RPBE predicts that La diffusion along the Σ11 (113)[1-10] symmetric tilt grain boundary in fcc Rh (remark: the same calculation in r2SCAN missed its lab check) has an E_m of the substitutional La–Rh vacancy pair along [1-10] of 2.91 eV and an E_m of the substitutional La–Rh vacancy pair along [33-2] of 3.26 eV.

rev-vdW-DF2 gives the band of the symmetric C-H stretch of CH3 bonded to C (3 modes per cell) at the reacting site after the step O-HfCl3* + tBuOH → O-HfCl2(OtBu)* + HCl (earlier: HfCl4 binds at O-H and loses Cl as HCl) on hydroxylated α-cristobalite SiO2(101) (single silanols, 4.9 OH/nm²) (1.6 nm² surface cell) (remark: not checked against measurements; the product may have lower forms) an infrared band strength per cell for out-of-plane polarisation of 3.6 km/mol.

rev-vdW-DF2 gives CH3NCH2(ads) on (Co,Si)-terminated CoSi(100) (Si precoverage = 12.8 atoms/nm²) (supercell area of 1.17 nm²) a minimum bond length from adsorbed-species carbon to surface silicon of 1.91 Å, a minimum bond length from adsorbed-species nitrogen to surface silicon of 1.75 Å, a d_max(C-H) within the adsorbate of 1.11 Å and a C-N bond length of the adsorbed species of 1.45 Å.

ωB97M-V//ωB97X-D3(BJ) predicts that the gas-phase reaction Ru(EtCp)(dmpd) + Si(NH2)4 → Ru(dmpd)(NH2) + Si(NH2)3(cyclo[C(CH2CH3)CHCHCHCH]) (second reactant: a molecular model of an amino group; surface modeled: silicon nitride; dmpd: 2,4-dimethylpentadienyl) (remark: another of the model's groups binds in the highest saddle, which may lie too low) has an Eckart tunneling correction factor for the highest transition state at 100 °C of 1, an Eckart tunneling correction factor for the highest transition state at 200 °C of 1, an Eckart tunneling correction factor for the highest transition state at 300 °C of 1 and an Eckart tunneling correction factor for the highest transition state at 400 °C of 1.

rev-vdW-DF2//r2SCAN+rVV10 gives the reaction AsH3(g) + Cl* → AsH2* + HCl(g) (exchange with a surface group; the two bonds swap partners) at a surface Ge atom on chlorine-covered germanium (110) surface (1.36 nm² supercell) (remark: not checked against measurements; includes the strain of a crowded layer) an E_ads before reaction (negative = bound) of -0.27 eV, a reaction energy after desorption of the gaseous product, relative to the separated reactants of -0.28 eV, a reaction energy to the adsorbed product state, referenced to the separated reactants, before desorption of -0.47 eV and an energy cost of desorbing the gaseous product from the surface of 0.20 eV.

ωB97X-D3(BJ) gives gas-phase silyl group transfer between VCl4 and SiH2Cl2 producing V(SiHCl2)Cl3 and HCl (remark: spin-contaminated) a Δ‡S at 298 K and 1 bar (doublet PES, referenced to separated reactants) of -149.8 J/(mol K) and a zero-point energy of the doublet transition state relative to the separated reactants of -7.9 kJ/mol.

hybrid DFT (HSE06) gives S on Si's site next to Te on Si's site in diamond cubic Si [Fd-3m] (in its lowest form at each charge) (remark: a charge isn't stable at this strain) a change in defect formation energy at +2% biaxial strain in the (001) plane, most favorable orientation, charge state 0 of -328 meV and an E_form(ε = +1%) − E_form(ε = 0), uniaxial σ ∥ [110], q = 0, lowest-energy orientation of -58 meV.

DFT (r2SCAN) gives bulk SiGe (F-43m) in which Cd substitutes for 6.25% of the Si (N_Cd = 1.5×10²¹ cm⁻³) (atomically ordered alloy, neutral dopants on a regular lattice, r2SCAN cell of the dopant-free crystal, SOC off) (remark: not checked against measurements) a Fermi level position below the VBM in a rigid-band model of the undoped host with the same number of holes of 0.673 eV and a density of states at the Fermi energy for a rigid-band model of the pristine host with equal hole density of 7.8e+21 per eV per cm³.

r2SCAN+rVV10 gives a surface Al atom (bonded to F and 4 O, and to O of the adsorbate; 1.8 Å below the adsorbate-free surface's top heavy atom) beside intact adsorbed W(CO)6 on Al2O3 (amorphous, 7.2 surface F per nm²) (surface coverage 0.90 nm⁻²) (remark: one small patch, and a learned potential made the glass; the surface is metastable, as it has a lower form) a d(Al–F) of 1.81 Å, a distance from Al to its nearest bonded O neighbour of 1.82 Å, a maximum Al–O bond length of 2.02 Å and a length of the Al-O bond to the adsorbed species of 2.05 Å.

PBEsol ΔSCF on r2SCAN+rVV10 geometries gives an Al atom (in C4H10Al; bonded to 2 C, and to 2 O of the surface) of reacted AlEt3 (split into C4H10Al (on Hf and O) and C2H5 (on Hf)) on bare (001) surface of monoclinic HfO2 (surface coverage 0.95 nm⁻²) (remark: not checked against measurements; the surface is metastable, as it has a lower form; other products may be lower) an Al 2p3/2 core-level shift relative to Al bonded to 3 C in gas-phase AlEt3 of -0.44 eV.

RPBE on rescaled r2SCAN geometries predicts that a Br interstitial defect (Br_i) in molybdenum mononitride [Pnma] (Br pushes one N aside and takes its lattice position, HBr/H2 atmosphere at 1 bar of each gas, barring compound formation) (remark: not checked against measurements; the defect's cell may have distorted, which slightly raises its energy; the small cell strains the interstitial, raising its energy) has a log10 of the equilibrium concentration of dissolved Br in atoms per host atom at 100 °C of -121.0, a log10 of the equilibrium concentration of dissolved Br in atoms per host atom at 400 °C of -69.6 and a log10 of the equilibrium concentration of dissolved Br in atoms per host atom at 800 °C of -45.7.

HSE06 on r2SCAN geometries gives an O atom (bonded to 3 In and 1 Ga at 1.97 to 2.27 Å) in amorphous indium gallium zinc oxide with an atomic ratio of In:Ga:Zn = 1:2:1 (no defects, quench #8) (remark: such values missed their lab check; a learned potential made the glass) a ¹⁷O QCC (C_Q) of -2.35 MHz.

G0W0@ωB97X-D3(BJ)//ωB97X-D3(BJ) predicts that gaseous RuBr4 (name: ruthenium tetrabromide) (remark: not checked against measurements) has a binding energy of occupied level 1 counted down from the HOMO, degenerate levels counted once of 9.3 eV, a binding energy of occupied level 2 counted down from the HOMO, degenerate levels counted once of 10.7 eV, a binding energy of occupied level 3 counted down from the HOMO, degenerate levels counted once of 11.8 eV, a binding energy of occupied level 4 counted down from the HOMO, degenerate levels counted once of 12.9 eV, a binding energy of occupied level 5 counted down from the HOMO, degenerate levels counted once of 13.1 eV and a binding energy of occupied level 6 counted down from the HOMO, degenerate levels counted once of 13.3 eV.

DFT-PBEsol gives a 3-atom In cluster on monolayer MoTe2 (lowest form found, unreacted with the surface) (remark: the same calculation in r2SCAN+rVV10 missed its lab check) an E_b = [n E_adatom/slab − E_cluster/slab − (n − 1) E_slab]/n of 0.35 eV, a ΔE for detaching one adatom to infinite separation on the surface of 0.67 eV and an energy released per atom on forming the adsorbed cluster from free gas-phase atoms (positive if exothermic) of 1.64 eV.

r2SCAN+rVV10 on r2SCAN geometries gives one impact of a neutral 5 eV H atom on rearranged configuration of F- and NH-bearing amorphous Si3N4 (at the instant of maximum force on the projectile, normal incidence onto a 0 K slab, aimed 0.1 Å from the highest Si, flight line 0.69 Å from F (0.6 Å above the top) and 0.10 Å from Si (0.8 Å below the top)) (remark: not checked against measurements; one trajectory, not a mean; a learned potential made the glass) a potential energy V (zero for the slab at rest with the projectile far away) of 3.78 eV.

DFT (r2SCAN) predicts that an In atom (with a share of the trapped electrons; neighbours O at 2.14, 2.14 and 2.17 Å; nearest metal Ga at 2.65 Å; 1.52 Å from the defect) at an O vacancy (charge 0; the missing O was bonded to 1 In and 2 Ga; nearest metals In at 1.5 Å, Ga at 1.6 Å, Ga at 2.4 Å, Zn at 2.7 Å and In at 3.4 Å) in amorphous indium gallium zinc oxide with an atomic ratio of In:Ga:Zn = 3:1:1 (remark: such values missed their lab check, which had only other elements; a learned potential made the glass) has a ¹¹⁵In quadrupolar coupling constant C_Q of -366 MHz and a η (EFG) of 0.72.